r²SCAN+rVV10 gives γ-S a conduction-band effective mass of 2.20 m₀.

r2SCAN gives Sc4RhPdGa2 (space group R-3m) a Ga 4s PDOS per atom integrated over occupied states of 1.3, a normalized first moment of the occupied Ga 4s projected density of states about E_F of -6.72 eV, a Ga 4p PDOS per atom integrated over occupied states of 2.7 and a normalized first moment of the occupied Ga 4p projected density of states about E_F of -2.47 eV.

r²SCAN+U predicts that MnFeSi2O6 (space group C2/c) has a second-order elastic constant C11 of 146 GPa, a second-order elastic constant C12 of 66.5 GPa, a second-order elastic constant C13 of 58.1 GPa, a second-order elastic constant C22 of 130 GPa, a second-order elastic constant C23 of 81.4 GPa and a second-order elastic constant C33 of 270 GPa.

r2SCAN gives tetragonal Y2CoNiC (space group P4/mmm) a ⟨q_Bader⟩(Y) of 1.66 e, a ⟨q_Bader⟩(Co) of -0.27 e, a ⟨q_Bader⟩(Ni) of -1.38 e and a ⟨q_Bader⟩(C) of -1.67 e.